Crystal	Space group	Case	Method	Result
In$_{2}$NP	P3m1	-	DFT (PBEsol)	volume 20 Å³ per atom
ZrV2N3	P-3m1	-	PET-OMAD-S (machine-learned potential)	shear modulus (Hill average) 122.3 GPa; Young's modulus (Hill average) 319.6 GPa; elastic constant C11 407.7 GPa; elastic constant C12 174.1 GPa; elastic constant C13 226.0 GPa; elastic constant C33 410.7 GPa
Ru$_{4}$Pt	I4/mmm	-	DFT (PBE)	volume 14 Å³ per atom
ScTaBe₂Si₂	P-3m1, #164	at 4 GPa	DFT (PBEsol)	lattice constant a 3.640 Å; lattice constant c 6.841 Å; density 6.350 g/cm³; mean distance to the nearest neighbour 2.294 Å; mean distance from the Ta site to its 12 nearest neighbours 2.665 Å